[HSE06 hybrid DFT] TiGeO4 [P2/c, no. 13]: calculated min. direct gap = 4.25 eV, calculated electronic band gap E_g with SOC included = 3.94 eV
[HSE06+D3] W2RbO4F5 [P2/c, no. 13]: calculated bandgap energy = 4.46 eV
[r2SCAN meta-GGA] ordered HfGe0.5Si1.5 [Pmmn, no. 59]: formation energy per atom = -0.54 eV/atom
[r2SCAN+U+rVV10] Ba3Ti2O6(O2) [Cm]: average volume per atom = 14.4 Å^3/atom
[r2SCAN meta-GGA] Pd4Mg5Sb4 [P-43m, no. 215]: average volume per atom = 20.2 Å^3/atom
[r2SCAN+rVV10] Ag10Te [P4/nmm, no. 129]: elongation of the Wulff shape = 1, flatness of the Wulff polyhedron = 2.28, Wulff area fraction of the main facet family = 50 %, Wulff-shape surface energy Σγ_hkl A_hkl/ΣA_hkl = 0.74 J/m^2, energy of formation of a 5 nm nanocrystal = 0.116 eV/atom, equilibrium morphology sphericity = 0.82
[r2SCAN meta-GGA] Cu2NaSi2 [I4/mmm, no. 139], (102) facet: vacuum work function = 3.72 eV
[r2SCAN meta-GGA] AlNiCoTi [F-43m, no. 216]: formation energy per atom = -0.63 eV/atom
[r2SCAN meta-GGA] Ba2LuNbO6 [Fm-3m]: ρ = 7.19 g/cm3, energy above the lowest-energy combination of other phases = -85 meV per atom, crystal binding energy relative to isolated atoms = 6.60 eV/atom
[r2SCAN+U] Mo2Ba3O8 [C2, no. 5]: magnetic moment = 0.00 μB per atom
[r2SCAN meta-GGA] W4Y5LaSb2O24 [P2, no. 3]: modulus of elasticity in shear = 58 GPa, modulus of elasticity = 151 GPa
[r2SCAN meta-GGA] Ir2HgSe4 [Fd-3m, no. 227], (100) facet (remark: may be polar): surface energy = 0.80 J/m^2
[r2SCAN+rVV10] Rh2ThAs [Cmcm, no. 63]: magnetic moment = 0.00 μB per atom
[r2SCAN meta-GGA] Pt2NiSi3 [Pnma, no. 62], neutral vacant nickel site, under nickel-rich conditions: formation energy E_f = 1.82 eV
[r2SCAN meta-GGA] Re5B6 [P63/mmc, no. 194]: average volume per atom = 10.2 Å^3/atom
[r2SCAN meta-GGA] Mg4S5Cl6 [P-1, no. 2]: ρ = 1.93 g/cm3, energy above the lowest-energy combination of other phases = 56 meV per atom, crystal binding energy relative to isolated atoms = 3.43 eV/atom
[r2SCAN+U] CuGdO3 [R-3c, no. 167]: formation energy per atom = -2.20 eV/atom
[a fit to the RPA's screening (on r2SCAN's bands)] AlWCN [P63mc, no. 186]: inverse screening length μ = 1.52 Å⁻¹
[HSE06 hybrid DFT] ordered Sn0.25Ge0.75 [I-42d, no. 122]: calculated bandgap energy = 0.22 eV
[r2SCAN meta-GGA] Cu7Se4 [R-3m]: ρ = 6.33 g/cm3, energy above the lowest-energy combination of other phases = 27 meV per atom, crystal binding energy relative to isolated atoms = 3.54 eV/atom, density of states at the Fermi level = 0.33 per eV per atom
[r2SCAN+rVV10] Zn9P2Se6 [Imm2], neutral Zn vacancy, Zn-rich: formation energy E_f = 0.71 eV
[r2SCAN meta-GGA] InMg2SbN4 [Pmn21, no. 31], (110) facet: surface energy = 1.42 J/m^2
[r2SCAN meta-GGA] Ta2Ti2Sr2NaKN8 [Pm, no. 6]: magnetic moment = 0.00 μB per atom
[r2SCAN meta-GGA] paratellurite (tellurium(IV) oxide): ρ = 5.86 g/cm3, crystal binding energy relative to isolated atoms = 3.71 eV/atom [observed: density = 5.9 g/cm³, cohesive energy = 3.57 eV per atom (heats of formation)]
[r2SCAN meta-GGA] HfNb2C2 [R-3m]: formation energy per atom = -0.78 eV/atom
[r2SCAN meta-GGA] Sc2Te2S [R-3m, no. 166]: calculated bandgap energy = 0.26 eV
[rev-vdW-DF2] CuBa [P63/mmc, no. 194]: average volume per atom = 34.5 Å^3/atom
[r2SCAN meta-GGA] Be2CdCaF8 [I-4m2, no. 119], (100) facet: IP = 9.41 eV
[r2SCAN meta-GGA] Ba8Hf6O19 [P4/mmm]: ρ = 7.69 g/cm3, energy above the lowest-energy combination of other phases = 14 meV per atom, crystal binding energy relative to isolated atoms = 6.77 eV/atom, density of states at the Fermi level = 0.03 per eV per atom
[r2SCAN meta-GGA] Sc8Ag4Ga3Sn [Pm-3m], (111) surface: surface energy = 1.33 J/m^2
[r2SCAN meta-GGA] La4IrCd6Sn6 [Im-3m]: modulus of elasticity in shear = 43 GPa, modulus of elasticity = 105 GPa
[r2SCAN meta-GGA] Zr4O6(OH)4·H2O [C2/c, no. 15]: ion-clamped dielectric constant (r²SCAN) = 3.85